Computed values

transition-state theory on r²SCAN+rVV10 run on a-SiO2 slab with 4.1 surface OH per nm², reaction C3H9Si* + H2O → C3H10OSi + H* at a full inhibitor layer of (dimethylamino)trimethylsilane (bound by SiMe3(NMe2) + H* → SiC3H9* + C2H7N; 2.8 per nm²), 1.45 nm² supercell, gas pressure 10 Pa (remark: this method missed its lab check on layers' densities and losses; one patch of a glass that a learned potential made; the slab has a lower form) finished: Arrhenius parameter E_a for the rate constant from the adsorbed state at 250 °C = 1.67 eV, log₁₀ of the Arrhenius prefactor for the surface reaction starting from the adsorbed state, in s⁻¹, at 250 °C = 11.5, log10(k/s⁻¹) from the adsorbed state at 250 °C = -4.6, log10 of the reverse rate constant in s⁻¹ at 250 °C = -1.4, base-10 logarithm of the reactive sticking coefficient, 250 °C = -15.4
r²SCAN ΔSCF on r²SCAN+rVV10 geometries run on clean (110) surface of tungsten, C atom (in C2H5Zn; bonded to 2 H, C and Zn) of reacted ZnEt2 (split into C2H5Zn (on W) and C2H5 (on W)), coverage = 0.88/nm2 (remark: its lab check passed, but had no case like this; other products may be lower) finished: carbon 1s electron binding energy below the Fermi level after calibration against a single experimental peak = 283.12 eV
TASK run on near-interface oxygen vacancy in a-SiO2/a-InGaZnO4, structural model 2, distance to interface 2 = 3.4 Å, in a-InGaZnO4, nearest neighbors 1 × Ga, 1 × In, 1 × Zn (remark: one site in one model; a metastable level in HSE06; the glass itself may hold the carrier; includes a wider rearrangement of the stack; a lower structure may be missing; the same calculation in HSE06 missed its lab check) finished: +2/+1 CTL referenced to the VBM of amorphous InGaZnO4 = 1.49 eV
r2SCAN run on amorphous In-Ga-Zn oxide (In:Ga:Zn = 1:3:6), Zn atom (bonded to 4 O at 1.91 to 2.12 Å), defect-free, quenched sample 3 (remark: such values missed their lab check; a learned potential made the glass) finished: nuclear quadrupole coupling constant C_Q of ⁶⁷Zn = 33.2 MHz, electric field gradient asymmetry parameter = 0.83
PBE0-D3(BJ) run on gaseous Hf(iPr)(OMe)3 finished: interatomic distance between the central hafnium atom and the carbon atom of the ligand = 2.228 Å, interatomic distance between the central hafnium atom and the oxygen atom of the ligand = 1.912 Å, IAO net atomic charge on the central hafnium atom = 1.51 e, atoms-in-molecules (AIM) charge of the central Hf atom = 2.54 e
rev-vdW-DF2//r²SCAN+rVV10 run on (2×1) Si(100) with H on every dimer atom, one each, etch step (*Si)2(*SiH)SiF + H2O(g) → (*Si)2SiF(OH) + *SiH2 (H2O breaking the Si-Si dimer bond), surface unit cell of 1.18 nm² (remark: not checked against measurements) finished: energy of adsorption before the reaction step (negative if bound) = -0.24 eV, reaction energy referenced to the separated reactants = -1.01 eV
harmonic transition-state theory on r²SCAN+rVV10//rev-vdW-DF2 run on cyclo[CH2CH2CH2CH2CHCH]* → cyclo[CH2CH2CH2CHCHCH]* + H* on Si-terminated tetragonal MoSi2(112) (remark: the same calculation in rev-vdW-DF2 missed its lab check on barriers) finished: log10(k_f/s⁻¹) at 200 °C = 5.3, log10(k_f/s⁻¹) at 300 °C = 6.8, log10(k_f/s⁻¹) at 400 °C = 7.8, log10 of the backward rate constant in site⁻¹ s⁻¹ at 300 °C and unit coverages = 4.8, log10 γ at 300 °C, γ = reaction probability per gas-surface collision = 0.0
transition-state theory on r²SCAN+rVV10 run on bare ruthenium(0001), (diisopropylamino)silane adsorbed on a full inhibitor layer of aniline (bound by aniline → C6H6N* + ½ H2; 1.9 per nm²), less one molecule per cell,, 1.57 nm² surface unit cell (remark: not checked against measurements; with estimated vibrations) finished: Arrhenius activation energy E_a,des for desorption of the intact molecule, T = 250 °C = 3.86 eV, base-10 logarithm of the Arrhenius A factor for non-dissociative desorption in s⁻¹ at 250 °C = 18.0, log10 of the rate coefficient for molecular desorption in s⁻¹ at 150 °C = -28.0, log10 of the rate coefficient for molecular desorption in s⁻¹ at 250 °C = -19.2, log10 of the rate coefficient for molecular desorption in s⁻¹ at 350 °C = -13.2